Computed values

amorphous indium zinc oxide with an atomic In:Zn ratio of 1:3, Zn atom (bonded to 4 O; 3.37 Å from the defect) at an O vacancy holding one H (charge -1; as H on metal; the missing O was bonded to 2 In and 2 Zn; nearest metals Zn at 2.1 Å, In at 2.2 Å, In at 2.3 Å, Zn at 2.8 Å and Zn at 3.0 Å) by r2SCAN (remark: not checked against measurements; a learned potential made the glass; it may ionize in a larger cell; metals trap two of the electrons, and in HSE06 such forms are almost never as stable as charge +1; without the cell's charged background, about 0.2 eV higher per unit of positive charge; with the core hole its sign may differ) => initial-state Zn 1s core-level binding energy shift relative to the Zn average in the defect-free film -0.14 eV, defect-induced initial-state shift in the Zn 1s binding energy of the same atom 0.10 eV
amorphous gallium zinc oxide with an atomic Ga:Zn ratio of 1:1, Zn atom (bonded to 4 O; 2.61 Å from the defect) at interstitial H (charge -1; as a hydroxyl; nearest metals Zn at 2.3 Å, Zn at 2.5 Å, Zn at 2.6 Å, Zn at 2.6 Å and Ga at 2.8 Å) by r2SCAN (remark: not checked against measurements; a learned potential made the glass; metals trap two of the electrons; without the cell's charged background, about 0.2 eV higher per unit of positive charge; with the core hole its sign may differ) => initial-state Zn 1s core-level binding energy shift relative to the Zn average in the defect-free film 0.18 eV, defect-induced initial-state shift in the Zn 1s binding energy of the same atom 0.56 eV
amorphous indium gallium zinc oxide with an atomic ratio of In:Ga:Zn = 2:1:2, Zn atom (neighbours O at 1.98, 2.02 and 2.07 Å; H at 1.67 Å; nearest metal Zn at 2.66 Å; 1.67 Å from the defect) at interstitial H (charge -1; as H on metal; nearest metals Zn at 1.7 Å, Zn at 1.7 Å, In at 3.2 Å, In at 3.2 Å and Zn at 3.5 Å) by r2SCAN (remark: not checked against measurements; a learned potential made the glass; usually not the lowest form at this charge; without the cell's charged background, about 0.2 eV higher per unit of positive charge; with the core hole its sign may differ) => initial-state Zn 1s core-level binding energy shift relative to the Zn average in the defect-free film 0.23 eV, defect-induced initial-state shift in the Zn 1s binding energy of the same atom 0.38 eV
amorphous indium gallium zinc oxide with an atomic ratio of In:Ga:Zn = 5:1:3, Zn atom (bonded to 4 O; 2.05 Å from the defect) at an O vacancy (charge +2; the missing O was bonded to 1 In, 1 Ga and 1 Zn; nearest metals Ga at 1.8 Å, Zn at 2.1 Å, In at 2.4 Å, Zn at 3.3 Å and In at 3.4 Å) by r2SCAN (remark: not checked against measurements; a learned potential made the glass; without the cell's charged background, about 0.2 eV higher per unit of positive charge; with the core hole its sign may differ) => initial-state Zn 1s core-level binding energy shift relative to the Zn average in the defect-free film 0.60 eV, defect-induced initial-state shift in the Zn 1s binding energy of the same atom 0.67 eV